freestanding corundum-type Al2O3 (α phase, R-3c) nanosheet with (0001) faces and a thickness of 8 cation layers, top and bottom surfaces each with 3 H2O added per 20 Å², Miller indices of the 4.8 × 4.8 × 13.0 Å cell by LDA on r2SCAN+rVV10 geometries (remark: not checked against measurements) => E_rel (refs. bulk R-3c α phase and free H2O, 0 K) -240.2 meV per cation